Within r2SCAN+SOC, the (100) surface of AgCuLa (space group #12) (8.1 Å slab) is found to have a DOS within ~0.2 eV of EF of 0.814 states/eV per atom.
Within r2SCAN, the B(C) defect (site 1 of 3) in C3GeSi4 (space group #31) (substitution level 1/12) is found to have a DOS within ~0.4 eV of EF of 0.080 states/eV per atom.
HfZr12Zn3 (space group P4/mmm) was studied in r2SCAN, where its cell parameter a equals 4.394 angstrom and its unit-cell parameter c equals 17.56 angstrom.
The (100) surface of BaAgSF (space group P4/nmm) (8.4 Å film) was studied in HISS, where its calculated electronic band gap equals 2.76 eV.
In substituting for Bi in Sr5Ga5Bi (space group P-6m2) (1 in 4) was studied in PBEsol, where its energy of substitution equals 1.10 eV.
Within MACE-MPA-0 (machine-learned potential), the Ga(B) defect in AgBC4N4 (space group #215) (substitution level 1/4) is found to have an energy of substitution of 2.10 eV.
Within r2SCAN, the neutral Eu(Pt) defect in EuPtSi (space group #198) (24-atom supercell, referenced to the pure elements) is found to have an energy of formation of 4.20 eV.
AuMgY4Zn2 (space group #166) was studied in r2SCAN+rVV10, where its DOS within ~0.4 eV of EF equals 0.683 states/eV per atom.